Computed values

1. alpha-aluminum(III) oxide (R-3c, no. 167), complex of substitutional Ca on the Al site and an Al monovacancy, charge -2, atom: O with 1 O at 1.49 Å, 2 Al at 1.87 to 1.93 Å and 1 Ca at 2.16 Å, 1.8 Å from the defect: r2SCAN ΔSCF (remark: such values missed their lab check; less sure, as charge may have moved towards the hole) O 1s core-level binding energy shift from the defect-free crystal 1.29 eV, final-state contribution to the O 1s core-level shift relative to the perfect crystal -0.64 eV
2. HfO2/SiO2 on Si0.75Ge0.25(001) strained to Si, O atom (bonded to 2 Si at 1.60 to 1.62 Å with an angle of 163°; 3.5 Å from the defect's centre; 2.6 Å into the amorphous SiO2 from the Si0.75Ge0.25/SiO2 interface at the channel's lower face) at a Si dangling bond (backed by two Ge and one Si) with P in place of the Si (charge 0; 0.5 Å into the Si0.75Ge0.25 from the Si0.75Ge0.25/SiO2 interface at the channel's lower face) in a stack: PBEsol ΔSCF on HSE06 geometries (remark: atoms' shifts narrowly missed their lab check; one small model of the interface; the alloy is an ordered stand-in) O 1s core-level shift relative to the mean binding energy inside the defect-free amorphous SiO2 on the channel's upper face -0.03 eV, initial-state component of the O 1s BE shift with respect to the mean line in the undefected amorphous SiO2 on the channel's upper face 0.02 eV, screening part of the O 1s core-level binding-energy shift vs. the average line in defect-free a-SiO2 on the channel's upper face -0.05 eV
3. all-amorphous Al2O3-on-InGaZn4O7 stack, O atom (bonded to 1 O at 1.45 Å, 1 Zn at 2.06 Å and 2 In at 2.24 to 2.27 Å; 3.5 Å from the defect's centre; 5.2 Å into the amorphous InGaZn4O7 from the interface) at interstitial O (charge 0; 2.5 Å into the amorphous InGaZn4O7 from the interface) in a stack: HSE06 ΔSCF (remark: atoms' shifts narrowly missed their lab check; one small model of the interface; includes a wider rearrangement of the stack; atoms move off their sites) O 1s binding energy shift relative to the average inside the defect-free amorphous InGaZn4O7 2.47 eV
4. HfO2/SiO2 doped with La on (001)-oriented Si, O atom (bonded to 1 P at 1.65 Å and 1 Si at 1.66 Å with an angle of 147°; bonded to the added P; at the Si/SiO2 interface at the channel's lower face) at a Si dangling bond (backed by two Si and one O) with P in place of the Si (charge 0; 0.3 Å into the Si from the Si/SiO2 interface at the channel's lower face) in a stack: r2SCAN ΔSCF on HSE06 geometries (remark: atoms' shifts narrowly missed their lab check; one small model of the interface) O 1s core-level shift relative to the mean binding energy inside the defect-free amorphous SiO2 on the channel's upper face -1.08 eV
5. a-Ga-Zn-O (cation ratio Ga:Zn = 1:1), O atom (neighbours Ga at 1.81 Å (which has 4 O), Ga at 1.82 Å (4 O), Zn at 2.03 Å (5 O)), defect-free, quenched sample 5: r2SCAN ΔSCF (remark: not checked against measurements; a learned potential made the glass) ΔEB(O 1s) with respect to the pristine-film O average 0.00 eV
6. amorphous In-Ga-Zn oxide (In:Ga:Zn = 3:1:2), O atom (neighbours Ga at 1.88 Å (which has 5 O), Zn at 2.07 Å (5 O), In at 2.08 Å (5 O), Zn at 2.27 Å (5 O); 3.16 Å from the defect) at an O vacancy (charge +2; the missing O was bonded to 3 In; nearest metals In at 2.5 Å, In at 2.6 Å, In at 3.0 Å, Zn at 3.2 Å and Zn at 3.4 Å): HSE06 ΔSCF on r2SCAN geometries (remark: not checked against measurements; a learned potential made the glass; without the cell's charged background, about 0.2 eV higher per unit of positive charge) ΔEB(O 1s) with respect to the pristine-film O average 0.09 eV
7. a-Ga-Zn-O (cation ratio Ga:Zn = 1:5), O atom (neighbours Zn at 1.90 Å (which has 4 O), Zn at 1.91 Å (3 O), Zn at 1.94 Å (4 O), Zn at 2.07 Å (4 O); 3.23 Å from the defect) at an O vacancy holding two H (charge 0; as two H on metals; the missing O was bonded to 1 Ga and 3 Zn; nearest metals Ga at 1.8 Å, Zn at 2.0 Å, Zn at 2.7 Å, Zn at 2.8 Å and Zn at 3.1 Å): HSE06 ΔSCF on r2SCAN geometries (remark: not checked against measurements; a learned potential made the glass) ΔEB(O 1s) with respect to the pristine-film O average -0.03 eV
8. a-Ga2O3, O atom (of a hydroxyl; neighbours Ga at 1.88 Å (which has 4 O), Ga at 1.94 Å (5 O); H at 0.976 Å; 0.98 Å from the defect) at interstitial H (charge +1; as a hydroxyl; nearest metals Ga at 2.5 Å, Ga at 2.5 Å, Ga at 2.8 Å, Ga at 2.9 Å and Ga at 3.2 Å): HSE06 ΔSCF on r2SCAN geometries (remark: a learned potential made the glass; includes a lasting rearrangement of the glass; without the cell's charged background, about 0.2 eV higher per unit of positive charge) ΔEB(O 1s) with respect to the pristine-film O average 1.72 eV
9. amorphous In-Ga oxide (In:Ga = 1:5), O atom (neighbours Ga at 1.88 Å (which has 4 O), Ga at 1.90 Å (5 O), Ga at 1.91 Å (5 O)), defect-free, quenched sample 8: HSE06 ΔSCF on r2SCAN geometries (remark: not checked against measurements; a learned potential made the glass) ΔEB(O 1s) with respect to the pristine-film O average 0.60 eV
10. SiO2 on Si0.75Ge0.25(001) strained to Si, O atom (bonded to 2 Si at 1.65 to 1.66 Å with an angle of 147°; 2.5 Å from the defect's centre; 1.2 Å into the amorphous SiO2 from the interface) at a Si dangling bond (backed by two Si and one Ge, a model of the Pb1 centre) with added OH (charge 0; 0.2 Å into the amorphous SiO2 from the interface) in a stack: HSE06 ΔSCF (remark: atoms' shifts narrowly missed their lab check; one small model of the interface; the alloy is an ordered stand-in) O 1s binding energy shift relative to the average inside the defect-free amorphous SiO2 -0.26 eV
11. all-amorphous HfO2-on-In3GaZn2O8 stack, O atom (bonded to 1 H at 0.99 Å, 1 Zn at 2.17 Å, 1 In at 2.18 Å and 1 Hf at 2.28 Å; bonded to the added H; 0.5 Å into the amorphous In3GaZn2O8 from the interface) at an O vacancy with added 2 H (charge +2; 0.4 Å into the amorphous In3GaZn2O8 from the interface) in a stack: HSE06 ΔSCF (remark: atoms' shifts narrowly missed their lab check; one small model of the interface) O 1s binding energy shift relative to the average inside the defect-free amorphous In3GaZn2O8 2.09 eV
12. cubic gallium monophosphide, complex of substitutional O on the P site and H in an interstitial position, charge 0, atom: O with 3 Ga at 1.98 to 1.99 Å, part of the defect: r2SCAN ΔSCF (remark: such values missed their lab check; one k-point can split like atoms by about 0.3 eV) O 1s XPS chemical shift vs. O on the P site (q = +1) -0.64 eV, O 1s initial-state CLS vs. O_P (q = +1) -0.79 eV, final-state contribution to the O 1s core-level shift relative to O on the P site in charge state +1 0.15 eV
13. SiO2 on Si(001) under 1.5% biaxial compression, O atom (bonded to 2 Si at 1.59 Å with an angle of 164°; 5.7 Å from the defect's centre; 5.9 Å into the amorphous SiO2 from the other interface) at interstitial H (charge +1; 4.8 Å into the amorphous SiO2 from the interface) in a stack: HSE06 ΔSCF (remark: atoms' shifts narrowly missed their lab check; one small model of the interface) O 1s binding energy shift with respect to the same atom without the defect 0.59 eV
14. amorphous In-Zn oxide (In:Zn = 1:2), O atom (neighbours Zn at 1.90 Å (which has 4 O), Zn at 1.98 Å (4 O), Zn at 2.22 Å (4 O), In at 2.32 Å (6 O)), defect-free, quenched sample 7: HSE06 ΔSCF on r2SCAN geometries (remark: not checked against measurements; a learned potential made the glass) ΔEB(O 1s) with respect to the pristine-film O average 0.34 eV
15. monoclinic HfO2(001) between Ti3AlC(001) electrodes, O atom (bonded to 2 Hf at 2.01 to 2.02 Å and 1 Ti at 2.11 Å; 2.9 Å from the defect's centre; 2.1 Å into the monoclinic HfO2(001) from the electrode's outer plane) at interstitial B (0.6 Å outside the electrode's outer plane) in a stack: r2SCAN ΔSCF (remark: atoms' shifts narrowly missed their lab check; one small model of the interface; the stack's own moments are left out; the shift's zero is unsure by a few tenths of an eV) O 1s BE shift (zero at the mean line of defect-free monoclinic HfO2(001), 3–5.5 Å from the metal) -1.06 eV
16. SiO2/4H-SiC(11-20) structure after nitridation, O atom (bonded to 2 Si at 1.59 to 1.74 Å with an angle of 128°; 2.2 Å from the defect's centre; 4.0 Å into the amorphous SiO2 from the interface) at interstitial H (charge -1; 3.5 Å into the amorphous SiO2 from the interface) in a stack: HSE06 ΔSCF (remark: atoms' shifts narrowly missed their lab check; one small model of the interface) O 1s binding energy shift with respect to the same atom without the defect -2.46 eV
17. a-In-Ga-O (cation ratio In:Ga = 1:1), O atom (neighbours Ga at 1.88 Å (which has 4 O), In at 2.10 Å (6 O), In at 2.13 Å (4 O); 3.15 Å from the defect) at an O vacancy holding one H (charge -1; as H on metal; the missing O was bonded to 2 In and 2 Ga; nearest metals Ga at 2.3 Å, In at 2.3 Å, Ga at 2.5 Å, In at 2.7 Å and Ga at 2.8 Å): HSE06 ΔSCF on r2SCAN geometries (remark: not checked against measurements; a learned potential made the glass; it may ionize in a larger cell; metals trap two of the electrons, and in HSE06 such forms are almost never as stable as charge +1; without the cell's charged background, about 0.2 eV higher per unit of positive charge) ΔEB(O 1s) with respect to the pristine-film O average -0.91 eV
18. cubic Y2O3 (Ia-3), Al on Y's site next to Hf on Y's site, charge -1, on the Y site with 6 O at 2.25 to 2.33 Å and the Y site with 6 O at 2.28 Å, atom: O with 1 Hf at 1.97 Å and 2 Y at 2.20 to 2.29 Å, 2.0 Å from the defect: PBEsol ΔSCF on r2SCAN geometries (remark: such values missed their lab check) O 1s core-level binding energy shift from the defect-free crystal -0.67 eV
19. a-In-Zn-O (cation ratio In:Zn = 2:1), O atom (of a hydroxyl; neighbours In at 2.20 Å (which has 5 O), In at 2.32 Å (6 O), In at 2.41 Å (6 O); H at 1.027 Å; 1.03 Å from the defect) at an O vacancy holding two H (charge +2; as one H on metal and a hydroxyl; the missing O was bonded to 2 In and 2 Zn; nearest metals Zn at 2.2 Å, In at 2.2 Å, Zn at 2.3 Å, In at 2.6 Å and In at 2.9 Å): HSE06 ΔSCF on r2SCAN geometries (remark: a learned potential made the glass; includes a lasting rearrangement of the glass; without the cell's charged background, about 0.2 eV higher per unit of positive charge) ΔEB(O 1s) with respect to the pristine-film O average 1.16 eV
20. ZrO2/SiO2 on Si(001), O atom (bonded to 3 Zr at 1.94 to 2.27 Å; 2.5 Å from the defect's centre; 3.4 Å into the amorphous ZrO2 from the SiO2/ZrO2 interface nearest the channel's lower face) at interstitial O (charge -2; 3.2 Å into the amorphous ZrO2 from the SiO2/ZrO2 interface nearest the channel's lower face) in a stack: PBEsol ΔSCF on HSE06 geometries (remark: atoms' shifts narrowly missed their lab check; one small model of the interface; includes a wider rearrangement of the stack; without the defect, a final state kept from drawing electrons into an empty level) O 1s binding energy shift with respect to the same atom without the defect -0.42 eV, initial-state O 1s binding energy shift relative to the same atom in the defect-free structure -0.44 eV, final-state term of ΔEB(O 1s) relative to the same atom in the defect-free model 0.02 eV
21. α-cristobalite SiO2(101) with 2.4 OSiMe3 and 2.4 OH per nm², O atom (in a molecule with no bond to the surface; bonded to H and C; donating an H bond to O) of intact adsorbed CF3COOH, coverage 0.61 per nm²: r2SCAN ΔSCF on r2SCAN+rVV10 geometries (remark: not checked against measurements; one of several forms of this termination; at best metastable, as a reacted form is lower) O 1s BE shift (ref. O bound to H and C in CF3COOH gas) -2.09 eV, ΔEIS(O 1s) relative to O bonded to H and C in gaseous CF3COOH -0.78 eV, final-state contribution to the O 1s core-level shift vs. gas-phase CF3COOH O bonded to H and C -1.31 eV
22. bixbyite-phase In2O3(111) after hydroxylation, with 3.4 OH/nm² in bridging positions, O atom (in CH4GaO; bonded to H and Ga; accepting an H bond from O) of the adsorbed product of the step O-GaMe2* + H2O → O-GaMe(OH)* + CH4 (earlier: GaMe3 binds at O-H and loses Me as CH4), coverage 0.56 per nm²: r2SCAN ΔSCF on r2SCAN+rVV10 geometries (remark: not checked against measurements; the product may have lower forms) ΔEB(O 1s) relative to O bound to 2 H in H2O(g) -3.82 eV, ΔBE_initial(O 1s) vs. O bonded to 2 H in H2O(g) -0.98 eV, final-state effect on the O 1s core-electron binding energy shift from O bonded to 2 H in gaseous H2O -2.84 eV
23. all-amorphous ZrO2-on-SiO2 stack, O atom (bonded to 1 Si at 1.61 Å and 1 Zr at 1.94 Å with an angle of 136°; 2.8 Å from the defect's centre; 0.4 Å into the amorphous SiO2 from the interface) at an O vacancy (charge 0; 0.3 Å into the amorphous ZrO2 from the interface) in a stack: r2SCAN ΔSCF on HSE06 geometries (remark: atoms' shifts narrowly missed their lab check; one small model of the interface; includes this model's interface dipole) O 1s binding energy shift relative to the average inside the defect-free amorphous ZrO2 0.19 eV
24. all-amorphous HfO2-on-InGaZnO4 stack, O atom (bonded to 2 Ga at 1.81 to 1.82 Å with an angle of 110°; 3.7 Å from the defect's centre; 4.4 Å into the amorphous InGaZnO4 from the interface) at a Ga vacancy with added 2 H (charge -1; 4.0 Å into the amorphous InGaZnO4 from the interface) in a stack: PBEsol ΔSCF on HSE06 geometries (remark: atoms' shifts narrowly missed their lab check; one small model of the interface; includes a wider rearrangement of the stack; the passivant doesn't stay bonded at the defect) O 1s binding energy shift relative to the average inside the defect-free amorphous InGaZnO4 -0.28 eV, initial-state component of the O 1s binding-energy shift, referenced to the average peak position inside the pristine a-InGaZnO4 -0.45 eV, O 1s binding energy shift arising from final-state effects, relative to the average line inside the amorphous InGaZnO4 in the absence of the defect 0.17 eV